Simulation summary

polar o-HfO₂ with 18.8% of the cations replaced by Cr and 4.69% of the O sites left vacant as compensation, stress-free, Hf₂₆Cr₆O₆₁ SQS supercell, one configuration | HSE06 (remark: not checked against measurements) | ε_∞ (mean) 4.43
Hf₀.₅Zr₀.₅O₂ (Pca2₁) doped with Ce at 18.8% of the cation sublattice, stress-free, Hf₁₃Zr₁₃Ce₆O₆₄ SQS supercell, one configuration | r2SCAN (remark: not checked against measurements) | ε_∞ (mean) 5.27
tetragonal (P42/nmc) ZrO2 with Ge on 3.12% of the cation sites and uncompensated vacancies on 3.12% of the O sites, stress-free, one quasi-random Zr31GeO62 cell | LDA (remark: not checked against measurements) | ε_∞ (mean) 6.04
P42/nmc Hf₀.₅Zr₀.₅O₂ containing 12.5 cation% Al, 6.25 cation% Ti and compensating vacancies on 3.12% of O sites, stress-free, Hf₁₃Zr₁₃Al₄Ti₂O₆₂ SQS supercell, one configuration | PBEsol (remark: not checked against measurements; the tetragonal cell is distorted, and is tetragonal only on average) | ε_∞ (mean) 5.10
Gd+Ta co-substituted HfO₂ with the tetragonal P42/nmc structure (cation-site fractions: 6.25% Gd, 6.25% Ta), stress-free, Hf₂₈Gd₂Ta₂O₆₄ SQS supercell, one configuration | r2SCAN+rVV10 (remark: not checked against measurements; the tetragonal cell is distorted, and is tetragonal only on average) | ε_∞ (mean) 4.77
monoclinic Hf₀.₅Zr₀.₅O₂, space group P21/c, with Ca on 6.25% and W on 6.25% of cation sites, stress-free, Hf₁₄Zr₁₄Ca₂W₂O₆₄ SQS supercell, one configuration | HSE06 (remark: not checked against measurements) | ε_∞ (mean) 4.43
Si-doped t-ZrO₂ (P42/nmc, 6.25% Si on cation sites), Zr₃₀Si₂O₆₄ SQS supercell, one configuration, matched to the polar phase's (001) plane at -3% biaxial strain, own lowest-energy orientation | r2SCAN+rVV10 (remark: not checked against measurements; the tetragonal cell is distorted, and is tetragonal only on average) | ε_∞ (mean) 4.93
tetragonal P42/nmc ZrO₂ with Al substituting 6.25% of the cation sites and charge-compensating vacancies on 1.56% of the O sites, Zr₃₀Al₂O₆₃ SQS supercell, one configuration, matched to the polar phase's (111) plane at -2% biaxial strain, own lowest-energy orientation | r2SCAN (remark: not checked against measurements; the tetragonal cell is distorted, and is tetragonal only on average) | ε_∞ (mean) 4.88
tetragonal (P42/nmc) ZrO2 with Cd on 3.12% of the cation sites and compensating vacancies on 1.56% of the O sites, stress-free, one quasi-random Zr31CdO63 cell | PBEsol (remark: not checked against measurements) | ε_∞ (mean) 5.55
Hf₀.₅Zr₀.₅O₂ (polar orthorhombic, Pca2_1) co-doped with Y on 6.25% and Ce on 3.12% of cation sites, with charge-compensating vacancies on 1.56% of the O sublattice, stress-free, Zr₁₅Hf₁₄Y₂CeO₆₃ SQS supercell, one configuration | LDA (remark: not checked against measurements) | ε_∞ (mean) 5.34
tetragonal P42/nmc Hf₀.₅Zr₀.₅O₂ with Sr substituting 3.12% of the cation sites and charge-compensating vacancies on 1.56% of the O sites, Zr₁₆Hf₁₅SrO₆₃ SQS supercell, one configuration, matched to the polar phase's (111) plane at -1% biaxial strain, own lowest-energy orientation | r2SCAN+rVV10 (remark: not checked against measurements; the tetragonal cell is distorted, and is tetragonal only on average) | ε_∞ (mean) 4.86
Ge-doped monoclinic Hf₀.₂₅Zr₀.₇₅O₂ (P21/c) with 3.12% of cation sites substituted, stress-free, Zr₂₄Hf₇GeO₆₄ SQS supercell, one configuration | r2SCAN+rVV10 (remark: not checked against measurements) | ε_∞ (mean) 4.80